Task: estimate the hybrid DFT (HSE06) result for the (F_O + Vac_Zn) complex in ZnO (zinc(II) oxide) (charge 0, spin 1/2, about C1 symmetry, nucleus: O with 3 Zn at 1.89 Å, 3.53 Å from the atom with the most spin).
Answer: p-projected spin magnetization within the atom's PAW sphere 0.016 electrons

Task: estimate the PBE0-D3(BJ)//ωB97X-D3(BJ) result for the gas-phase dissociative ionization e⁻ + CHF2CH2 → CHF2CH + H⁺ + 2 e⁻ (parent molecule: 2,2-difluoroethyl radical) (remark: not checked against measurements).
Answer: thermodynamic threshold (T = 0 K) 18.26 eV

Task: estimate the HSE06-D3//r2SCAN+rVV10 result for AlMe2Cl-adsorbed Si(111) slab with one H atom on each top Si atom (associative (non-dissociative) adsorption at 0.87 nm⁻²) (remark: not checked against measurements; counts from the monomer, though the vapour can be largely dimers).
Answer: E_ads (negative for stable adsorption) -0.61 eV

Q: What does r2SCAN ΔSCF on r2SCAN+rVV10 geometries give for an O atom (in O3Ru; bonded to Ru, and to 2 Ru of the surface) of the adsorbed product of the step RuO4 → RuO3* + O* on bare Ru(0001) (coverage 0.99 per nm²) (remark: not checked against measurements; the product may have lower forms)?
A: The O 1s CLS vs. Ru-bonded O in gas-phase RuO4 (WF of the adsorbate-free surface added) is -4.42 eV, the initial-state part of BE(O 1s) + Φ(adsorbate-free surface) − BE(1s of Ru-bonded O in RuO4 gas) is -1.06 eV and the final-state contribution to the O 1s core-level shift relative to O bonded to Ru in gas-phase RuO4, with the work function of the adsorbate-free surface added is -3.36 eV.

Task: estimate the PBE0-D3(BJ)//ωB97X-D3(BJ) result for the removal of one chlorine atom from an isolated C2F3Cl molecule to leave C2F3 (parent molecule: chlorotrifluoroethylene) (remark: not checked against measurements).
Answer: bond dissociation energy at 0 K 4.14 eV

Q: What does r2SCAN+rVV10 give for the reaction Si-Si + H2O → Si-OH + H-Si of one molecule with one Si-Si bond in hydrogenated amorphous SiC with 42 atomic percent hydrogen (simulated as Si40C44H60) (one site selected for a low-lying transition state, d(Si–Si) = 2.4 Å, attacked Si with 3 C and 1 Si neighbors, leaving Si with 3 C and 1 Si, ∠ at the latter = 96°, 101° and 118° from this bond) (remark: this method missed its lab check on reaction energies; the glass is a bond-switching model)?
A: The reaction energy ΔE referenced to the isolated molecule and the bare glass, negative if favorable is -0.38 eV.

Q: What does PBE0-D3(BJ) give for gaseous [BCl2(SMe)]2?
A: The coordination bond length B-Cl, central atom to ligand is 1.798 Å, the coordination bond length B-S, central atom to ligand is 1.978 Å, the IAO atomic charge at the B center is -0.07 e, the Q_Bader of the central B is 1.79 e and the distance between the two central atoms is 2.644 Å.

Q: What does RPBE give for a 4-atom Bi cluster on bare cubic TaN(100), distorted (unreacted with the surface) (remark: the same calculation in r2SCAN+rVV10 missed its lab check; a soft, vacancy-free slab, unlike the real crystal)?
A: The energy of the heaped or upright form less the flat-lying form is 1.12 eV.

Task: estimate the DFT (r2SCAN) result for a Zn atom (neighbours O at 1.84, 1.88 and 1.90 Å; nearest metal Zn at 2.79 Å; 2.88 Å from the defect) at interstitial H (charge +1; as a hydroxyl; nearest metals Zn at 2.3 Å, Ga at 2.5 Å, Zn at 2.5 Å, In at 2.6 Å and Zn at 2.9 Å) in amorphous In-Ga-Zn-O (In:Ga:Zn = 1:1:4) (remark: such values missed their lab check; a learned potential made the glass; includes a lasting rearrangement of the glass).
Answer: C_Q(⁶⁷Zn) 56.7 MHz and quadrupole asymmetry parameter η 0.31

Q: What does hybrid DFT (HSE06) give for the Sc_Ti defect in rutile (titania)?
A: The distance between Sc and its nearest neighbor O in the +1 charge state is 1.97 Å, the Sc displacement from the ideal lattice site, charge state +1 is 0.30 Å, the distance between Sc and its nearest neighbor O in the -1 charge state is 2.07 Å and the Sc displacement from the ideal lattice site, charge state -1 is 0.00 Å.

Q: What does optB88-vdW//r2SCAN+rVV10 give for the reaction LaCp3 → La(C5H5)2* + C5H5* (LaCp3 = tris(cyclopentadienyl)lanthanum) on bare W(110) (1.13 nm² cell) (remark: not checked against measurements)?
A: The E(adsorbed products) − E(separated reactants) is -2.86 eV.

Q: What does r2SCAN+rVV10 give for a freestanding (111)-oriented Hf0.5Zr0.5O2 thin film 5 cation layers thick, cut from the ferroelectric orthorhombic Pca2_1 phase ([001] polar axis, layer-by-layer Hf/Zr ordering, peroxide-type O adsorption on both faces (1 added O per face per 45 Å²)) (remark: not checked against measurements)?
A: The energy of the parent bulk crystal relative to the bulk monoclinic (P21/c) phase is 38.7 meV per cation, the ΔE_vac (P+ surface minus P− surface) is -1.89 eV and the ionization energy shift with respect to the bare film (referenced to the bulk band edge, average of both faces) is 0.14 eV.

Q: What does B2GP-PLYP-D3(BJ)//ωB97X-D3(BJ) give for the gas-phase dissociative ionization e⁻ + MoCl5(SMe) → MoCl4(SMe)⁺ (rearranged) + Cl + 2 e⁻ (remark: not checked against measurements)?
A: The thermodynamic threshold (T = 0 K) is 9.95 eV.

Q: What does HISS give for a Si dangling bond (backed by one Ge, one O and one Si) near the interface of HfO2/SiO2 on Si0.75Ge0.25(001) strained to Si (0.6 Å into the Si0.75Ge0.25 from interface 1, the upper (001) face of Si0.75Ge0.25 against SiO2, total charge 0, reaction: Si-H + HCl → Si-Cl + H2) (remark: one path at one site in one model; not checked against measurements)?
A: The ΔE‡ (forward) is 2.71 eV, the activation energy for the reverse reaction, Ea,r is 2.17 eV and the reaction energy, ΔE is 0.54 eV.

Task: estimate the r2SCAN + Boltzmann transport result for pristine, atomically flat Cu(110) surface of fcc Cu (single primitive cell in the surface plane, no lateral supercell) (remark: this method missed its lab check).
Answer: non-specularity 1 − p of electron scattering (0 if specular) 0.109, ⟨Δρ·d⟩ per surface, average over current directions, thick film 1.43 μΩ cm nm, surface-scattering contribution to the resistivity–thickness product per surface, thick-film limit, current along [1-10] 0.41 μΩ cm nm, surface-scattering contribution to the resistivity–thickness product per surface, thick-film limit, current along [001] 2.44 μΩ cm nm, unrelaxed 1 − p, with p the Fuchs specularity parameter (0 for specular reflection) 0.113 and slope of film resistivity versus inverse thickness per surface, thick-film limit, if surface scattering were fully diffuse 13.15 μΩ cm nm

Task: estimate the DD-r2SCAN result for In on Ga's site next to a vacancy of N in wurtzite GaN [P63mc] (net spin 1 μB at charge +2 and 0 μB at charge +1).
Answer: configuration coordinate displacement ΔQ for the +2/+1 transition 3.39 amu^½ Å and largest single-atom relaxation between charge states +2 and +1 0.19 Å